First-principles data

At the DFT (r2SCAN) level, Sr3Ag2Au3 (space group No. 63) shows a number of electrons in occupied 4d states per Ag atom of 9.9, a centre of gravity of the occupied Ag 4d states with respect to the Fermi energy of -4.94 eV, a number of electrons in occupied 5d states per Au atom of 9.9 and a centre of gravity of the occupied Au 5d states with respect to the Fermi energy of -4.52 eV.

According to DFT (r2SCAN), PdPt9Sn2 (space group P4/mmm) has a g(EF) of 1.01 per eV per atom.

According to DFT (r2SCAN), Zr6AgAu (space group No. 200) has a 450 nm reflectance of 58 %, a 550 nm reflectance of 70 %, a 633 nm reflectance of 70 % and a 650 nm reflectance of 71 %.

At the hybrid DFT (HSE06) level, SrHgF6 (space group No. 166) shows a calculated min. direct gap of 2.35 eV and a calculated band gap including spin-orbit coupling of 2.25 eV.

At the DFT (r2SCAN) level, Sc2Ni3Ge (space group No. 166) shows a number of electrons in occupied 3d states per Sc atom of 1.9, a centre of gravity of the occupied Sc 3d states with respect to the Fermi energy of -2.21 eV, a number of electrons in occupied 3d states per Ni atom of 8.8, a centre of gravity of the occupied Ni 3d states with respect to the Fermi energy of -2.21 eV, a number of electrons in occupied 4s states per Ge atom of 1.4 and a centre of gravity of the occupied Ge 4s states with respect to the Fermi energy of -9.74 eV.

At the DFT (r2SCAN) level, Pd8GaAl2 (space group No. 12) shows a 450 nm reflectance of 53 %, a 550 nm reflectance of 58 %, a 633 nm reflectance of 60 % and a 650 nm reflectance of 60 %.

At the DFT (r2SCAN) level, ScMgZr2C (space group No. 123) shows a Sc 3d partial density of states at the Fermi level per eV per Sc atom of 0.55, a Zr 4d partial density of states at the Fermi level per eV per Zr atom of 0.75 and a C 2p partial density of states at the Fermi level per eV per C atom of 0.077.

According to DFT (r2SCAN), Li3LaSe3 (space group No. 148) has a closest Li–Se contact distance of 2.59 angstrom and a closest La–Se contact distance of 3.00 angstrom.

At the r2SCAN+U+rVV10 level, RbHg2TiBr8 (space group No. 2) shows a mean Rb Bader volume of 29.9 Å^3, a mean Hg Bader volume of 23.8 Å^3, a mean Ti Bader volume of 10.4 Å^3 and a mean Br Bader volume of 36.8 Å^3.

At the DFT (r2SCAN) level, Au4Zn3 (space group No. 139) shows a maximum ρλ over the transport axes of 12.0 ×10⁻¹⁶ Ω m².

At the r2SCAN+U level, CaY2VO6 (space group No. 1) shows a B0 of 135 GPa.

At the r2SCAN+rVV10 level, CuCdAlTe3 (space group No. 8) shows a B/G of 2.48, a P-wave velocity VP of 3.81 km s⁻¹, a speed of sound (transverse waves) of 1.95 km s⁻¹, a vm of 2.19 km s⁻¹, a Debye temperature of 211 K and a glass limit of κ_lat of 0.45 W/(m K).